Simulation summary

Formula  Symmetry  Case  Functional  Remark  Surface energy [J m⁻²]  experiment
hcp elemental lithium (0001)  P63/mmc  d_slab = 5.1 Å  PET-MAD-S 1.6 (machine-learned potential)  -  0.5  -
Mo3CrN4 (11-20)  P-6m2  d_slab = 5.6 Å  LDA  doubtful: it includes the strain energy of another functional's geometry  2.8  -
Cd2ZnS2Se (100)  Imm2  d_slab = 6.1 Å  PET-OMat-S+D3(BJ) (machine-learned potential)  -  0.6  -
Cd  I4/mmm  (001) surface, 4.3 Å film  r²SCAN  -  0.8  Cd (phase not stated): mean surface energy = 0.67 J/m² (573 K)
cubic barium difluoride (111)  Fm-3m  d_slab = 7.2 Å  LDA  doubtful: it includes the strain energy of another functional's geometry  0.4  surface energy = 0.28 J/m² (single crystal, (111) face, low temperature, cleavage)
LiCuS (101)  P42/mmc  d_slab = 12.7 Å  r²SCAN  -  0.3  -
CuPN2  I-42d  (110) surface, 7.7 Å film  r²SCAN  -  1.7  -
fluorite-type CoSi2  Fm-3m  (110) surface, 7.5 Å film  PBEsol  -  2.0  -
Cr3B4 (100)  Immm  d_slab = 5.8 Å  LDA  doubtful: it includes the strain energy of another functional's geometry  4.3  -
beta-mercury(II) sulfide (110)  -  d_slab = 10.4 Å  MACE-MPA-0+D3(BJ) (machine-learned potential)  -  0.4  -
W2MoN3 (10-10)  P-62m  d_slab = 8.6 Å  PBE  -  1.9  -
ilmenite magnesium metastannate (0001)  -  d_slab = 18.6 Å  SevenNet-l3i5 (machine-learned potential)  -  0.8  -
NbWCN  P3m1  (11-20) surface, 5.8 Å film  r²SCAN  -  3.4  -
CuAl  P4/mmm  (110) surface, 8.2 Å film  revPBE  doubtful: it includes the strain energy of another functional's geometry  1.0  -
zinc-blende cadmium(II) telluride (110)  -  d_slab = 9.1 Å  r²SCAN  -  0.3  -
Mn2CoO3 (001)  Immm  d_slab = 8.9 Å  PBE  doubtful: it includes the strain energy of another functional's geometry  1.5  -
PtAu3 (010)  C2/m  d_slab = 7.1 Å  EAM (force field)  -  0.7  -
molybdenum mononitride (MoN)  P63/mmc  (10-10) surface, d_slab = 9.8 Å  MACE-MPA-0 (machine-learned potential)  -  1.7  -
Nb4V2C3 (110)  C2/m  d_slab = 12.0 Å  PBE  -  3.0  -
HfSnO4 (100)  Cmmm  d_slab = 3.4 Å  PBE  -  1.5  -
InGaAlP3 (010)  Cm  d_slab = 5.9 Å  PBE  doubtful: it includes the strain energy of another functional's geometry  0.8  -
Be2Cd3S4Te (100)  I-4m2  d_slab = 7.7 Å  r2SCAN+D3(BJ)  doubtful: it includes the strain energy of another functional's geometry  0.4  -
FeCo2Si6 (10-10)  P-3m1  d_slab = 9.8 Å  PBEsol  doubtful  2.1  -
HfGeO4  Cmmm  (100) surface, 13.1 Å film  PBE  -  0.8  -